First-principles data

| Compound | Case | Method | Remark | Result |
|---|---|---|---|---|
| InGaZnO4 in a low-density amorphous state at 5.53 g/cm³ | O atom (bonded to 1 In, 1 Ga and 1 Zn at 1.88 to 2.05 Å), sample 7, generated by quenching, no defect introduced | r²SCAN with semicore states | such values missed their lab check; a learned potential made the glass; the sign means little, as η is near 1 | electric quadrupole coupling constant C_Q of the O-17 nucleus -4.68 MHz |
| adsorbate-free Rh (111) facet | surface Rh atom (bonded to H and 9 Rh; level with the adsorbate-free surface's top heavy atom; one of 4 alike) beside reacted H2S (split into S (on Rh) and 2 × H (on Rh)), adsorbate coverage of 1.01 per nm² | PBEsol ΔSCF on r²SCAN+rVV10 geometries | other products may be lower | BE(Rh 3d5/2) relative to the Fermi edge with single-line experimental calibration 306.80 eV; ΔEB(Rh 3d5/2) relative to the substrate line -0.41 eV |
| α-cristobalite SiO2(101) with a single-silanol density of 4.9 nm⁻² | band of the symmetric C-H stretch of CH3 bonded to C (mixed with the symmetric C-H stretch of CH2 bonded to two C; one mode per cell) at the reacting site after the step O-H* + Si(nPr)Cl3 → O-Si(nPr)Cl2* + HCl, in-plane cell area of 1.6 nm² | rev-vdW-DF2 | such values missed their lab check in r2SCAN+rVV10; the product may have lower forms | harm. freq. 2936 cm-1 |
| Cl-terminated Ge(100)-(2×1) (one Cl per dimer atom) | band of the Ge-Cl stretch of Cl bonded to Ge (mixed with the motion of the slab's own bonds; 8 modes per cell), in-plane cell area of 1.3 nm² | PBEsol | not checked against measurements; rough, from few k-points | infrared intensity per cell, sum of the two in-plane polarizations 150 km/mol |